Computed values

- Ga$_{2}$NP [P3m1, #156], with the lattice vectors of Al$_{2}$NP: WC density of states within about 0.2 eV of the Fermi energy 0.079 states/eV per atom